Simulation summary

| compound | symmetry | functional | result |
|---|---|---|---|
| CaTiFe₄P₄ | Amm2 | r2SCAN+rVV10 | computed band gap Eg 0.00 eV |
| BaLuScO₄ | C2/m | DFT (PBEsol) | magnetization M 0.00 μB/atom |
| HfFeCo₄Sn₂ | R-3m | DFT (r2SCAN) | volumetric mass density 10.34 g/cm^3; energy relative to the most stable decomposition products 68 meV per atom; crystal binding energy relative to isolated atoms 4.74 eV atom⁻¹; DOS(EF) 0.20 per eV per atom |
| TlAlF₆ | Imma | DFT (r2SCAN) | atomic volume 18.4 Å³ per atom |